Calculations on Sb substituting for Sn in alpha-SnO [P4/nmm] (1 in 16) with LDA (remark: doubtful: it includes the strain energy of another functional's geometry) yield a substitution energy E_sub of 1.1 eV.
Calculations on a P-on-Se substitution in trigonal PdTeSe [P3m1] (1 out of 9) with GGA-PBE yield an electronic density of states near the Fermi level (within about 0.4 eV) of 0.443 states/eV per atom.